Calculated properties

rhombohedral Cd2SbI in R-3m, rhombohedral by MACE-MPA-0 (machine-learned potential) -> ΔHf -0.22 eV per atom
orthorhombic Hf2W in Cmmm, orthorhombic, +2.4% uniaxial strain along [010] by PBEsol -> longest center-to-vertex distance in the W coordination polyhedron 2.637 Å, mean lateral strain ε_lat -0.640 %
monoclinic ordered Ge0.25Si0.75 in P2/m, monoclinic, +0.5% uniaxial strain along [100] by PBE -> a-axis lattice constant 6.477 Å, lattice constant b 3.906 Å, c 6.746 Å, density 3.053 g cm⁻³, average nearest-neighbor distance 2.380 Å, shortest Si nearest-neighbour distance 2.345 Å
tetragonal TiWC2 in P4/mmm, tetragonal by r²SCAN -> K0 332 GPa